Simulation summary

Task: estimate the r2SCAN+rVV10 result for the etch step (*O)SiF3 + HCl(g) → *OH + SiClF3(g) (HCl breaking the last Si-O back bond; once the site has reacted with 2 HF) on α-quartz SiO2(10-10) at 7.6 vicinal silanol groups/nm² (1.31 nm² cell).
Answer: change in outward dipole moment per cell after the reaction step and removal of any gaseous product, relative to the surface before the step 0.03 e Å